Within transition-state theory on PBEsol, a single Mo adatom on Mo(110) with Cr in a quarter of its top layer (remark: not checked against measurements; the added element's arrangement is assumed) is found to have a surface-diffusion hop rate per path, lowest-barrier direction, 25 °C of 7.1e-08 s⁻¹, a surface-diffusion hop rate per path, lowest-barrier direction, 100 °C of 0.00058 s⁻¹, a surface-diffusion hop rate per path, lowest-barrier direction, 250 °C of 17 s⁻¹ and a surface-diffusion hop rate per path, lowest-barrier direction, 400 °C of 4900 s⁻¹.
a single Mn adatom on Cu(100) was studied in transition-state theory on RPBE with r2SCAN+rVV10's prefactor (remark: the same calculation in r2SCAN+rVV10 missed its lab check on barriers), where its surface-diffusion hop rate per path, lowest-barrier direction, 25 °C equals 410000 s⁻¹, its surface-diffusion hop rate per path, lowest-barrier direction, 100 °C equals 1e+07 s⁻¹, its surface-diffusion hop rate per path, lowest-barrier direction, 250 °C equals 3.8e+08 s⁻¹ and its surface-diffusion hop rate per path, lowest-barrier direction, 400 °C equals 2.9e+09 s⁻¹.
Within transition-state theory on r2SCAN+rVV10 with PBEsol's prefactor, an isolated Ir adatom on one pseudomorphic Ir layer grown on Rh(111) (remark: not checked against measurements; the program warned about an electronic state; the slab's magnetism may be an artefact; the added element's arrangement is assumed) is found to have a surface-diffusion hop rate per path, lowest-barrier direction, 25 °C of 9e+06 s⁻¹, a surface-diffusion hop rate per path, lowest-barrier direction, 100 °C of 1.1e+08 s⁻¹, a surface-diffusion hop rate per path, lowest-barrier direction, 250 °C of 1.9e+09 s⁻¹ and a surface-diffusion hop rate per path, lowest-barrier direction, 400 °C of 9.5e+09 s⁻¹.
Within transition-state theory on rev-vdW-DF2, atomic Ag on single-layer graphene (isolated adatom) (remark: the same calculation in r2SCAN+rVV10 missed its lab check on barriers; the prefactor is assumed, and may be tenfold off; only a scale, as the barrier is under 3 kT) is found to have a surface-diffusion hop rate per path, lowest-barrier direction, 25 °C of 6.2e+12 s⁻¹, a surface-diffusion hop rate per path, lowest-barrier direction, 100 °C of 7.8e+12 s⁻¹, a surface-diffusion hop rate per path, lowest-barrier direction, 250 °C of 1.1e+13 s⁻¹ and a surface-diffusion hop rate per path, lowest-barrier direction, 400 °C of 1.4e+13 s⁻¹.
Within transition-state theory on r2SCAN+rVV10, a single Cu adatom on W(110) with Pt in a quarter of its top layer (remark: not checked against measurements; the added element's arrangement is assumed) is found to have a surface-diffusion hop rate per path, lowest-barrier direction, 25 °C of 290000 s⁻¹, a surface-diffusion hop rate per path, lowest-barrier direction, 100 °C of 6.6e+06 s⁻¹, a surface-diffusion hop rate per path, lowest-barrier direction, 250 °C of 2.4e+08 s⁻¹ and a surface-diffusion hop rate per path, lowest-barrier direction, 400 °C of 1.7e+09 s⁻¹.
an isolated Ru adatom on 1 ML pseudomorphic Pt/Ru(0001) was studied in transition-state theory on r2SCAN+rVV10 (remark: not checked against measurements; the added element's arrangement is assumed), where its surface-diffusion hop rate per path, lowest-barrier direction, 25 °C equals 1.7e+10 s⁻¹ and its surface-diffusion hop rate per path, lowest-barrier direction, 100 °C equals 4.3e+10 s⁻¹.
Within transition-state theory on r2SCAN+rVV10, a single Mo adatom on one layer of pseudomorphic Ru on Ir(111) (remark: not checked against measurements; the program warned about an electronic state; the added element's arrangement is assumed) is found to have a surface-diffusion hop rate per path, lowest-barrier direction, 25 °C of 330 s⁻¹, a surface-diffusion hop rate per path, lowest-barrier direction, 100 °C of 32000 s⁻¹, a surface-diffusion hop rate per path, lowest-barrier direction, 250 °C of 6.1e+06 s⁻¹ and a surface-diffusion hop rate per path, lowest-barrier direction, 400 °C of 1.1e+08 s⁻¹.
a single Mn atom adsorbed on Si(111) with a monolayer of H (one atop each top-layer Si atom) was studied in transition-state theory on PBEsol with r2SCAN+rVV10's prefactor (remark: the same calculation in r2SCAN+rVV10 missed its lab check on barriers; the adatom is metastable, as it's lower once it enters or rearranges the surface), where its surface-diffusion hop rate per path, lowest-barrier direction, 25 °C equals 5.8e+06 s⁻¹, its surface-diffusion hop rate per path, lowest-barrier direction, 100 °C equals 8.8e+07 s⁻¹, its surface-diffusion hop rate per path, lowest-barrier direction, 250 °C equals 2e+09 s⁻¹ and its surface-diffusion hop rate per path, lowest-barrier direction, 400 °C equals 1.1e+10 s⁻¹.
Within transition-state theory on rev-vdW-DF2, F/θ-TaN(0001) (single adatom, clean Ta-terminated surface) (remark: the same calculation in r2SCAN+rVV10 missed its lab check on barriers) is found to have a surface-diffusion hop rate per path, lowest-barrier direction, 25 °C of 180000 s⁻¹, a surface-diffusion hop rate per path, lowest-barrier direction, 100 °C of 5.9e+06 s⁻¹, a surface-diffusion hop rate per path, lowest-barrier direction, 250 °C of 3.1e+08 s⁻¹ and a surface-diffusion hop rate per path, lowest-barrier direction, 400 °C of 2.8e+09 s⁻¹.
Within transition-state theory on RPBE with r2SCAN+rVV10's prefactor, one Ru atom adsorbed on two W monolayers grown pseudomorphically on Ta(110) (remark: not checked against measurements; the added element's arrangement is assumed) is found to have a surface-diffusion hop rate per path, lowest-barrier direction, 25 °C of 0.073 s⁻¹, a surface-diffusion hop rate per path, lowest-barrier direction, 100 °C of 35 s⁻¹, a surface-diffusion hop rate per path, lowest-barrier direction, 250 °C of 39000 s⁻¹ and a surface-diffusion hop rate per path, lowest-barrier direction, 400 °C of 1.9e+06 s⁻¹.
Within transition-state theory on RPBE, a single Ir adatom on fcc Co(100) (remark: the same calculation in r2SCAN+rVV10 missed its lab check on barriers) is found to have a surface-diffusion hop rate per path, lowest-barrier direction, 25 °C of 2.4e-05 s⁻¹, a surface-diffusion hop rate per path, lowest-barrier direction, 100 °C of 0.062 s⁻¹, a surface-diffusion hop rate per path, lowest-barrier direction, 250 °C of 480 s⁻¹ and a surface-diffusion hop rate per path, lowest-barrier direction, 400 °C of 68000 s⁻¹.
Within transition-state theory on rev-vdW-DF2 with r2SCAN+rVV10's prefactor, a single Ru_ad on TiN(111) + 1 ML O (adlayer at the next N lattice positions) (remark: the same calculation in r2SCAN+rVV10 missed its lab check on barriers; an idealized termination) is found to have a surface-diffusion hop rate per path, lowest-barrier direction, 25 °C of 0.58 s⁻¹, a surface-diffusion hop rate per path, lowest-barrier direction, 100 °C of 220 s⁻¹, a surface-diffusion hop rate per path, lowest-barrier direction, 250 °C of 200000 s⁻¹ and a surface-diffusion hop rate per path, lowest-barrier direction, 400 °C of 8.5e+06 s⁻¹.
an isolated H adatom on Ti(0001) was studied in transition-state theory on PBEsol (remark: the same calculation in r2SCAN+rVV10 missed its lab check on barriers; the program warned about an electronic state), where its surface-diffusion hop rate per path, lowest-barrier direction, 25 °C equals 1.5e+09 s⁻¹, its surface-diffusion hop rate per path, lowest-barrier direction, 100 °C equals 1e+10 s⁻¹, its surface-diffusion hop rate per path, lowest-barrier direction, 250 °C equals 8.7e+10 s⁻¹ and its surface-diffusion hop rate per path, lowest-barrier direction, 400 °C equals 2.9e+11 s⁻¹.
an isolated H adatom on Al(111) was studied in transition-state theory on r2SCAN+rVV10 (remark: this method missed its lab check on barriers; only a scale, as the barrier is under 3 kT), where its surface-diffusion hop rate per path, lowest-barrier direction, 400 °C equals 1.6e+12 s⁻¹.